* MoGeO2 [C2/m, #12], in the unit cell of MoSnO2: MS0 density of states within about 0.4 eV of the Fermi energy 0.440 states/eV per atom, max. atomic spin moment m_s 2.079 μB
* AgAu2Cu9 [P-3m1]: r2SCAN density of states within about 0.4 eV of the Fermi energy 0.257 states/eV per atom